{"compound": "W(110), with half a layer of O in threefold hollows (2×1) versus amorphous SiO2 with 4.1 OH per nm²", "system": "initial uptake of bis(cyclopentadienyl)ruthenium with no inhibitor, precursor at 10 Pa", "method": "transition-state theory on r2SCAN+rVV10 (no better than guessing on published processes)", "remark": "this method missed its lab check on sticking probabilities; first steps on ideal surfaces, not a film's selectivity; one patch of a glass that a learned potential made; the slab has a lower form; this approach missed its lab check on selectivity; uptake on O-covered W may be too high", "log10 of the uptake rate on O-covered W over that on SiO2 (150 °C)": 16.4, "log10 of the uptake rate on O-covered W over that on SiO2 (250 °C)": 12.4, "log10 of the uptake rate on O-covered W over that on SiO2 (350 °C)": 9.7}